{"formula": "bare rutile TiO2(110)", "case": "ordered monolayer of C6H6O (R-OH → RO* + H*, R = phenyl, H* on a surface anion), 3.49 molecules per nm², 2 per cell", "xc": "optB88-vdW on rev-vdW-DF2 geometries", "remark": "this kind of calculation missed its lab check; sensitive to the slab's thickness; such changes were mostly too negative", "change in work function on coating (the step in the vacuum level, with no band bending) [eV]": -1.08}
{"formula": "GaAs", "sg": "F-43m", "case": "ordered alloy with P on 1 of 8 As sites, neutral Ga8As7P cell of symmetry F-43m, in shear on (111) along [11-2], other stresses relaxed", "xc": "DFT-r2SCAN", "strain energy (at 21% shear strain) [meV/atom]": 98.9, "strain energy (at 24.5% shear strain) [meV/atom]": 128.7, "strain energy (at 28% shear strain) [meV/atom]": 160.4, "strain energy (at 31.5% shear strain) [meV/atom]": 193.1, "strain energy (at 35% shear strain) [meV/atom]": 226.5, "strain energy (at 38.5% shear strain) [meV/atom]": 259.8}
{"formula": "K-doped perovskite CaTiO3 with 1 V_O (2 K_Ca per 8 f.u.)", "case": "most stable configuration found, stress-free, Pm symmetry, pseudocubic setting (a ≤ b ≤ c)", "xc": "DFT (LDA)", "remark": "not checked against measurements; the perovskite cell's tilts and polarity may come from its cation order; includes local shifts around the defects", "mean polar displacement of Ti along a [Å]": 0.000, "mean polar displacement of Ti along b [Å]": 0.016, "mean polar displacement of Ti along c [Å]": 0.056}
{"formula": "monoclinic HfO2(001) on amorphous SiO2", "case": "O vacancy (charge 0; 0.6 Å into the amorphous SiO2 from the interface; nearest its centre are Si at 1.3 Å, Hf at 1.9 Å and O at 2.1 Å) in a stack", "xc": "PBEsol on HSE06 geometries", "remark": "atoms' shifts narrowly missed their lab check; one small model of the interface", "initial-state Si 2p binding-energy shift caused by the defect (one atom 3.8 Å from the defect's centre) [eV]": 0.13, "initial-state O 1s binding-energy shift caused by the defect (one atom 3.9 Å from the defect's centre, the lower in value of 2 sorts there) [eV]": 0.05, "initial-state O 1s binding-energy shift caused by the defect (one atom 3.9 Å from the defect's centre, the higher in value of 2 sorts there) [eV]": 0.11, "initial-state O 1s binding-energy shift caused by the defect (one atom 4.0 Å from the defect's centre) [eV]": 0.00}